Calculated properties

[PBEsol on r2SCAN+rVV10 geometries] V_O point defect at the 180° DW on (010) in o-Hf0.5Zr0.5O2 (Pca2_1), with tetragonal displacements continuing across the wall and no slip of the polar layers, alternating cation planes normal to c, charge state 0, 4-fold coordinated oxygen site at (0.25, 0.25, 0.25) in reduced coordinates of the nonpolar parent, 53 Å² of wall per defect, wall motion keeping oxygen in its tetrahedral cation cage (remark: not checked against measurements): E_a for the wall step through the defect, easier direction = 0.092 eV, harder-direction activation barrier for a domain-wall step across the defect = 0.187 eV, ΔE_barrier for the DW to pass the defect, overall, easier direction = 0.203 eV, overall barrier to wall passage through the defect, higher-barrier direction = 0.233 eV, pristine-wall migration barrier for the same area of wall = 0.127 eV
[ωB97X-D3(BJ)] gaseous GaMe2(dmae)⁺, doublet, cation of: (2-dimethylaminoethoxo)dimethylgallium: ZPE = 5.922 eV
[r2SCAN] alpha-Ge, complex of substitutional As and substitutional Al, at the measured lattice, charge 0, atom: Ge with 1 Al at 2.44 Å and 3 Ge at 2.44 to 2.45 Å, 2.4 Å from the defect: ground-state partial charge on germanium from Bader analysis = -0.49 e, Δq_Bader(Ge) relative to the pristine bulk = -0.49 e
[PBEsol on r2SCAN+rVV10 geometries] perovskite CaZrO3, (111) film at +2% biaxial strain, space group P21/c, pseudocubic axes a ≤ b ≤ c (remark: not checked against measurements): average Born effective charge of O along the a axis = -2.77 e, mean Born charge of oxygen in the b direction = -2.77 e, mean oxygen Born dynamical charge along c = -2.70 e
[transition-state theory on HSE06-D3(BJ)//r2SCAN+rVV10] amorphous SiO2 surface with an OH density of 4.1 nm⁻², reaction [C2H2N3]* + Mo(CO)6 → [C2H2N3]Mo(CO)5* + CO at a full inhibitor layer of 1,2,4-triazole (bound by triazole + OH* → C2H2N3* + H2O; 3.4 per nm²), lateral cell area 1.45 nm², under 10 Pa of gas (remark: not checked against measurements; an unconfirmed saddle; one patch of a glass that a learned potential made; the slab has a lower form; with estimated vibrations): activation energy of the reaction from the adsorbed state, from the local Arrhenius slope at 250 °C = 1.45 eV, log k (base 10, k in s⁻¹) for the surface reaction from the adsorbed state at 250 °C = -1.0, log10(k_−1/s⁻¹) for the reverse step at 250 °C = 4.2, log10 γ (γ = reaction probability per collision) at 250 °C = -12.4
[harmonic transition-state theory on optB88-vdW//rev-vdW-DF2] BH3(ads) → BH2(ads) + H(ads) on Mo(110) at a Cl precoverage of 8.9 nm⁻², cell cross-section 1.12 nm^2 (remark: the same calculation in rev-vdW-DF2 missed its lab check on clean surfaces' barriers; the layer rearranges into a higher form than its reference, and a lower one may exist): log10(k_f/s⁻¹) at 200 °C = 9.6, log10(k_f/s⁻¹) at 300 °C = 10.2, log10(k_f/s⁻¹) at 400 °C = 10.6, log10 of the backward rate constant in site⁻¹ s⁻¹ at 300 °C and unit coverages = 8.3
[HSE06-D3(BJ)//r2SCAN+rVV10] hexacoordinate site on the (100) face of ScF3, reaction Sc* + 3 F* + 2 SiI4(g) → Sc vacancy + ScFI2(g) + 2 SiFI3(g) at a top Sc atom (originally bonded to 6 F), 1.62 nm^2 surface supercell (remark: r2SCAN+rVV10 missed its lab check on which materials etch; includes a rearrangement of the surface; the vacancy's form may be peculiar to r2SCAN+rVV10): energy change of the overall reaction per etched atom = 4.54 eV
[optB88-vdW on rev-vdW-DF2 geometries] hydroxylated α-Al2O3(0001), with 15.3 bridging OH per nm², ordered monolayer of the silanetriol C8H20O3Si (O-H* + R-Si(OH)3 → O-Si(OH)2R* + H2O, R = octyl), 5.11 molecules per nm², 1 per cell (remark: not checked against measurements; the silanes aren't cross-linked): reaction energy per molecule relative to the uncoated surface and gas-phase molecules (negative = favorable) = -0.92 eV
[harmonic transition-state theory on r2SCAN+rVV10//rev-vdW-DF2] reaction MoO2Cl2* + Si* → MoO2Cl* + SiCl* on Si-terminated Mo3Si(110) (remark: the same calculation in rev-vdW-DF2 missed its lab check on barriers; the barrier may be too low, as DFT didn't follow the whole path): log10 of the forward reaction rate per site in s⁻¹ at unit coverages and 200 °C = 4.1, log10 of the forward reaction rate per site in s⁻¹ at unit coverages and 300 °C = 5.6, log10 of the forward reaction rate per site in s⁻¹ at unit coverages and 400 °C = 6.6, log10 of the backward rate constant in site⁻¹ s⁻¹ at 300 °C and unit coverages = 4.2
[optB88-vdW on rev-vdW-DF2 geometries] (0001) face of bare cobalt, ordered monolayer of the phosphonic acid C11H25O3P (R-PO(OH)2 → RPO3H* + ½ H2, R = undecyl), 3.81 molecules per square nanometre, with 1 in the computational cell (remark: not checked against measurements): reaction energy per molecule relative to the uncoated surface and gas-phase molecules (negative = favorable) = -2.96 eV
[r2SCAN on r2SCAN+rVV10 geometries] free-standing (011) slab of polar orthorhombic (Pca21) ZrO2 with 12 cation layers, [001] polar axis, 1×2 in-plane supercell, 1 extra O²⁻ on the positive surface and 1 missing from the negative surface per 76 Å² (remark: not checked against measurements; rough, as the bare film leaves this phase): (E − E_bare)/N for N charge pairs placed on the film's surfaces = 1.716 eV
[r2SCAN with HSE06 band edges] orthorhombic Ta3N5, W at an interstitial site, best-case growth conditions for incorporation, μ_W = 0 eV with the elemental standard state as zero (remark: a lower state may be missing; an unsure finite-size correction; not checked against measurements): formation energy (charge +6, Fermi level at VBM) = -7.01 eV, formation energy (charge +5, Fermi level at VBM) = -5.81 eV, E_form (E_F at midgap) = -0.20 eV